compound  symmetry  case  method  result
Zr3Ti4As4  Immm  Ge substituting for As (8-fold site), 8.33% Ge  optB88-vdW  D(E) averaged from about 0.4 eV below to about 0.4 eV above E_F 0.743 states/eV per atom
YAg4Al8  C2/m, #12  neutral Ag-on-Al antisite (AgAl) (12-fold site), 26 atoms/cell  r2SCAN  D(E) averaged from about 0.4 eV below to about 0.4 eV above E_F 0.255 states/eV per atom
Mo4Cr5  I4/mmm, #139  -  LDA  D(E) averaged from about 0.4 eV below to about 0.4 eV above E_F 0.865 states/eV per atom
Sc2Mn2CSi2  I4/mmm  -  r²SCAN+rVV10  D(E) averaged from about 0.4 eV below to about 0.4 eV above E_F 0.755 states/eV per atom; spin polarization around the Fermi energy 8.02 %; largest local magnetic moment (spin contribution) 2.024 μB
Hf4CN  I-4m2, #119  -  vdW-DF-cx  D(E) averaged from about 0.4 eV below to about 0.4 eV above E_F 0.461 states/eV per atom
La5Ru2  P-1  Au substituting for Ru, 1 in 8  r2SCAN  D(E) averaged from about 0.4 eV below to about 0.4 eV above E_F 0.964 states/eV per atom
W6PtAl  Pm-3, #200  -  r2SCAN  D(E) averaged from about 0.4 eV below to about 0.4 eV above E_F 0.465 states/eV per atom
Ca2Ni3ZnSi4  C222, #21  Fe-on-Ni substitution (FeNi) (4-fold site), substitution level 1/9  HSE06  D(E) averaged from about 0.4 eV below to about 0.4 eV above E_F 0.315 states/eV per atom; spin polarization around the Fermi energy 0.53 %; largest local magnetic moment (spin contribution) 3.230 μB